Calculated properties

Formula & Space group & System & Functional & Remark & Result \\
\hline
ScNi2Zn & P4/mmm & neutral Ni vacancy, 32-atom cell, from the pure elements & r2SCAN & - & formation energy 1.06 eV \\
CoO & P63mc & (10-10) surface, 4.7 Å film & PBEsol & not the ground state & maximum local spin moment 2.033 μB \\
Ag2GeS2Te & Cmc21 & - & r2SCAN & - & conduction-band effective mass 0.13 mₑ \\
intermetallic Co3Zn & P-6m2 & (11-20) face, 3.8 Å film & HSE12s & doubtful: the cells may be in different spin or electronic states, so their differences needn't come from the stated change & mean density of states in a window of roughly ±0.2 eV centred on E_F 0.303 states/eV per atom; spin polarization near the Fermi level -18.26 %; maximum local spin moment 2.379 μB \\